First-principles data

## VSn2, (0001) slab, approximately 7 Å thick, with Ge on the outermost Sn sites
GGA-PBEsol results
density of states within about 0.2 eV of the Fermi energy: 1.131 states/eV per atom
spin polarization near the Fermi level: 31.50 %
maximum atom-resolved spin moment: 2.198 μB

## AgCu3(110) surface in P4/mmm, tetragonal, slab thickness = 3.8 Å
r²SCAN results
remark: doubtful
density of states within about 0.2 eV of the Fermi energy: 0.278 states/eV per atom

## Mg5PdAg4 in P4/mmm
OFR2 results
density of states within about 0.2 eV of the Fermi energy: 0.315 states/eV per atom

## Pd4Cu3Ga2(10-10) surface in P-3m1, trigonal, slab thickness = 14.5 Å
LDA results
density of states within about 0.2 eV of the Fermi energy: 0.293 states/eV per atom

## FeIr2Pt in I-4m2, (100) surface, 5.7 Å film
HISS results
density of states within about 0.2 eV of the Fermi energy: 0.414 states/eV per atom
spin polarization near the Fermi level: -53.97 %
maximum atom-resolved spin moment: 3.703 μB

## Mg6Pt2Ag(10-10) surface in P-3m1, trigonal, slab thickness = 8.0 Å
HSE12 results
remark: doubtful
density of states within about 0.2 eV of the Fermi energy: 0.289 states/eV per atom

## Y2CuAs2, (11-20) slab, ca. 8 Å thick, in the ordered crystal's own setting, outermost Cu sites occupied by Ag
GGA-PBEsol results
density of states within about 0.2 eV of the Fermi energy: 0.485 states/eV per atom

## ThPd2Ge2(100) surface in I4/mmm, tetragonal, slab thickness = 4.3 Å
MS-PBEl results
density of states within about 0.2 eV of the Fermi energy: 0.591 states/eV per atom

## BaLaPd2Ga2(11-20) surface in P-3m1, trigonal, slab thickness = 6.8 Å
GGA-PBEsol results
density of states within about 0.2 eV of the Fermi energy: 0.719 states/eV per atom

## Mg2Pd3Zn(110) surface in P4/mmm, tetragonal, slab thickness = 6.3 Å
r²SCAN results
density of states within about 0.2 eV of the Fermi energy: 0.436 states/eV per atom

## V6Mo2Mn(010) surface in C2/m, monoclinic, slab thickness = 4.3 Å
GGA-PBEsol results
density of states within about 0.2 eV of the Fermi energy: 1.557 states/eV per atom

## Y2C (diyttrium carbide), (11-20) slab, approximately 7 Å thick, with Sc on the outermost Y sites
MGGAC results
density of states within about 0.2 eV of the Fermi energy: 0.852 states/eV per atom

## Sc4Pd2Ag, (0001) slab, ~15 Å thick, indexed on the ordered crystal's axes
GGA-PBEsol results
density of states within about 0.2 eV of the Fermi energy: 0.995 states/eV per atom

## WMoPd4(101) surface in P4/mmm, tetragonal, slab thickness = 10.6 Å
HSE results
density of states within about 0.2 eV of the Fermi energy: 0.555 states/eV per atom

## MoReS2Te2(110) surface in Imm2, orthorhombic, slab thickness = 15.0 Å
r²SCAN results
density of states within about 0.2 eV of the Fermi energy: 0.310 states/eV per atom

## Pt2ZnGa2, (100) slab, ~14 Å thick, indexed on the ordered crystal's axes
HSE results
density of states within about 0.2 eV of the Fermi energy: 0.292 states/eV per atom

## Nb4MoGe3(101) surface in I4/mcm, tetragonal, slab thickness = 6.8 Å
r²SCAN results
density of states within about 0.2 eV of the Fermi energy: 0.604 states/eV per atom

## IrRh8 in I4/mmm, tetragonal
mTASK results
density of states within about 0.2 eV of the Fermi energy: 1.119 states/eV per atom

## PdPtGe(100) surface in P4/nmm, tetragonal, slab thickness = 3.8 Å
GGA-PBEsol results
remark: doubtful
density of states within about 0.2 eV of the Fermi energy: 0.424 states/eV per atom

## CoGa2(001) surface in Cmcm, orthorhombic, slab thickness = 12.1 Å
r²SCAN results
density of states within about 0.2 eV of the Fermi energy: 0.505 states/eV per atom

## Sc3Ru3Ge2Si(10-10) surface in P-62m, hexagonal, slab thickness = 12.0 Å
GGA-PBEsol results
density of states within about 0.2 eV of the Fermi energy: 0.515 states/eV per atom

## Hf3Pd2In3(10-10) surface in P-62m, hexagonal, slab thickness = 12.9 Å
r²SCAN results
density of states within about 0.2 eV of the Fermi energy: 0.656 states/eV per atom

## LaPtGa3 in I4mm, tetragonal
r²SCAN results
density of states within about 0.2 eV of the Fermi energy: 0.429 states/eV per atom

## LaYRhCu(110) surface in F-43m, cubic, slab thickness = 12.3 Å
r²SCAN+SOC results
density of states within about 0.2 eV of the Fermi energy: 0.751 states/eV per atom

## Sc5GeSe5(100) surface in C2/m, monoclinic, slab thickness = 17.1 Å
TM results
density of states within about 0.2 eV of the Fermi energy: 0.353 states/eV per atom

## ScAlGe(100) surface in C2/m, monoclinic, slab thickness = 16.4 Å
HSE results
density of states within about 0.2 eV of the Fermi energy: 0.378 states/eV per atom

## NbRh2Al3, (110) slab, ca. 8 Å thick, in the ordered crystal's own setting, outermost Al sites occupied by Ag
BEEF-vdW results
density of states within about 0.2 eV of the Fermi energy: 0.670 states/eV per atom

## RuCuZn2 in R-3m, rhombohedral
optPBE-vdW results
remark: doubtful
density of states within about 0.2 eV of the Fermi energy: 0.490 states/eV per atom

## Ni8Sb in I4/mmm, (100) surface, 11.3 Å film
r²SCAN results
density of states within about 0.2 eV of the Fermi energy: 1.147 states/eV per atom
spin polarization near the Fermi level: -61.84 %
maximum atom-resolved spin moment: 0.852 μB

## LaAu2ZnGa2(11-20) surface in P-3m1, trigonal, slab thickness = 8.8 Å
GGA-PBEsol results
density of states within about 0.2 eV of the Fermi energy: 0.665 states/eV per atom

## Ca8Y(001) surface in I4/mmm, tetragonal, slab thickness = 10.9 Å
r²SCAN results
remark: doubtful
density of states within about 0.2 eV of the Fermi energy: 1.171 states/eV per atom

## Pt4NiAg(101) surface in P4/mmm, tetragonal, slab thickness = 8.0 Å
HSE results
density of states within about 0.2 eV of the Fermi energy: 0.387 states/eV per atom
spin polarization near the Fermi level: -11.36 %
maximum atom-resolved spin moment: 1.472 μB